With r2SCAN, we obtain for interstitial H in amorphous In-Sn oxide (In:Sn = 9:1) (mean over O sites bonded to 3 In + 1 Sn) (remark: a learned potential made the glass; not checked against measurements) an energy relative to the average O site (charge +1) of 0.23 eV. Calculations on a C atom (bonded to H and 2 C, and to 2 Mo of the surface; one of 2 alike) of intact adsorbed Ru(acac)3 on adsorbate-free Mo(110) (θ = 0.65 nm⁻²) with PBEsol ΔSCF on r2SCAN+rVV10 geometries (remark: its lab check passed, but had no case like this; partly dissociated, with a bond stretched by over 18%; at best metastable, as a reacted form is lower) yield a core-level C 1s binding energy (from the Fermi level, calibrated to one measured line) of 284.50 eV. Calculations on a C atom (in CH3; bonded to 3 H, and to Ir of the surface) of the adsorbed product of the step OMe* → O* + CH3* (earlier: OMe is adsorbed alone) on adsorbate-free Ir(111) (θ = 0.98 nm⁻²) with PBEsol ΔSCF on r2SCAN+rVV10 geometries (remark: not checked against measurements; the product may have lower forms) yield a core-level C 1s binding-energy shift (relative to C bonded to 3 H and O in gaseous MeOH, after adding the adsorbate-free surface's work function) of -4.24 eV. With r2SCAN+rVV10, we obtain for Janus monolayer PbSnS₂ of SnS type with Sn–S in the top sublayer and Pb–S in the bottom sublayer (energy-minimized from a polar starting model) (remark: not checked against measurements) a theoretical band gap of 1.78 eV. Calculations on Na migration by the interstitial mechanism in zinc-blende GaSb (F-43m) (path: the lowest for long-range travel, charge +1) with r2SCAN (remark: not checked against measurements) yield a lowest principal value of the saddle's elastic dipole less the ground state's orientation average (positive if it expands the crystal) of -2.1 eV, a middle principal value of the saddle's elastic dipole less the ground state's orientation average (positive if it expands the crystal) of 4.2 eV and a highest principal value of the saddle's elastic dipole less the ground state's orientation average (positive if it expands the crystal) of 4.2 eV. Calculations on ZrO₂ (polar orthorhombic Pca2₁) doped with Sc on 12.5% of the cation sublattice and charge-balanced by vacancies on 3.12% of O sites (biaxially strained (+2%) (001) film, single Zr₂₈Sc₄O₆₂ SQS, coherent polarization reversal, O-crossing path through Pbcm (cation planes traversed)) with PBEsol (remark: the same calculation in r2SCAN+rVV10 missed its lab check; the polar phase is strongly distorted; real films switch at far lower fields) yield an intrinsic coercive field from the path's steepest slope (forward) of 16.8 MV/cm and an intrinsic coercive field from the path's steepest slope (backward) of 17.1 MV/cm. Calculations on an O atom (bonded to 3 Ga; 2.60 Å from the defect) at an O vacancy holding two H (charge +2; as one H on metal and a hydroxyl; the missing O was bonded to 2 In and 1 Ga; nearest metals Ga at 1.9 Å, In at 2.3 Å, In at 2.4 Å, In at 3.4 Å and Ga at 3.5 Å) in indium gallium oxide (amorphous, 1 In per 2 Ga) with r2SCAN (remark: not checked against measurements; a learned potential made the glass; includes a lasting rearrangement of the glass; without the cell's charged background, about 0.2 eV higher per unit of positive charge; with the core hole its sign may differ) yield an initial-state O 1s binding-energy shift (relative to its element's mean in the defect-free film) of -0.17 eV and an initial-state O 1s binding-energy shift (relative to the same atom without the defect) of -0.28 eV. With RPBE on rescaled r2SCAN geometries, we obtain for a freestanding 2.98-nm-thick (100)-oriented thin film of ZrN (Fm-3m, no. 225) (13 atomic layers thick, [011] transport direction, T = 300 K) (remark: not checked against measurements) a ballistic conductance per width (Fermi level shifted by -0.2 eV) of 36.5 G₀/nm, a ballistic conductance per width (Fermi level shifted by -0.1 eV) of 38.0 G₀/nm, a ballistic conductance per width (Fermi level shifted by +0.1 eV) of 39.6 G₀/nm and a ballistic conductance per width (Fermi level shifted by +0.2 eV) of 41.2 G₀/nm. Calculations on the reaction Ni(tmeda)Cl* → NiCl* + tmeda* on Ni/Si-terminated NiSi(010) (axes b < a < c) (tmeda: tetramethylethylenediamine) with optB88-vdW//rev-vdW-DF2 (remark: the same calculation in rev-vdW-DF2 missed its lab check; the saddle has no imaginary mode on a rigid slab; the surface itself rearranges) yield an activation barrier from the adsorbed reactant of 0.54 eV. With ωB97M-V//ωB97X-D3(BJ), we obtain for the gas-phase oxidative addition Ru(acac)2(CO) + HI → RuH(acac)2I(CO) (acac: acetylacetonate) (remark: this method missed its lab check on activation energies) a transition-state enthalpy at 298 K (relative to the separated reactants, singlet path, step 1 of 2) of -30.0 kJ/mol. With PBE0-D3(BJ)/SMD//B3LYP-D4 with no outer waters, we obtain for the substitution equilibrium [TiO(C₂H₄NO₂)(OH)₃(H₂O)]²⁻ + C₂H₅NO₂ ⇄ [TiO(C₂H₄NO₂)₂(OH)₂]²⁻ + 2 H₂O in aqueous medium (ligand, in any protonation state: glycinate) (remark: not checked against measurements, and ωB97M-V/SMD's mean absolute error on binding constants is 9.3 log units) a log10 of the equilibrium constant at 25 °C of 8.2. Calculations on the reaction Al(C2H5)2Cl* → Al(C2H5)Cl* + C2H5* on Al/Cu-terminated η2-CuAl(001) (axes b < c < a) with harmonic transition-state theory on RPBE//rev-vdW-DF2 (remark: no saddle was found on the path) yield a log10 of the forward rate constant in s⁻¹ (200 °C) of 12.7, a log10 of the forward rate constant in s⁻¹ (300 °C) of 13.0, a log10 of the forward rate constant in s⁻¹ (400 °C) of 13.1, a log10 of the backward rate constant in s⁻¹ (300 °C, per site at unit coverages) of 10.0 and a log10 of the reaction probability per collision from the gas (300 °C) of -0.1. Calculations on an O atom (bonded to 2 Al at 1.70 to 1.76 Å with an angle of 145°; 4.4 Å from the defect's centre; 5.5 Å into the amorphous Al2O3 from the other interface) at an O vacancy (charge 0; 4.2 Å into the amorphous Al2O3 from the interface) in a stack of amorphous Al₂O₃ with an amorphous HfO₂ overlayer with HSE06 ΔSCF (remark: atoms' shifts narrowly missed their lab check; one small model of the interface; not converged with the cell's size) yield a core-level O 1s binding-energy shift (relative to the mean line inside the amorphous Al2O3 without the defect) of -0.73 eV. Calculations on substitutional Cl on the Co site at the coincidence-site interface of Si-terminated CoSi₂(111) and Si-terminated 3C-SiC(111) (solute replacing the most open Co atom, one per 1.10 nm², 9:13 surface-cell coincidence, 13.9° rotation, strain on SiC 1.5% and 1.5%) with r2SCAN (remark: not checked against measurements; an idealized interface, with no sites tried inside the SiC; a lower, rearranged form isn't counted; the solute relaxes over 1 Å off that site) yield a segregation energy from a substitutional site in bulk CoSi2 (negative if bound) of -0.16 eV. Calculations on Ni at the Σ5 (001) twist GB in fcc Cu (Cu substitutional site, 2.8 Å off the boundary plane, 1 solute/0.64 nm²) with r2SCAN (remark: this method missed its lab check) yield a segregation energy from a substitutional site in bulk Cu (negative if bound) of 0.01 eV. With r2SCAN ΔSCF on r2SCAN+rVV10 geometries, we obtain for an O atom (in a molecule with no bond to the surface; bonded to H and O; donating an H bond to N; one of 2 alike) of intact adsorbed H2O2 on β-Si3N4(0001) with 6.0 NH2 and 6.0 NH per nm² (coverage 0.67 per nm²) (remark: not checked against measurements) an initial-state part of the O 1s shift (relative to O bonded to H and O in gaseous H2O2) of -1.93 eV.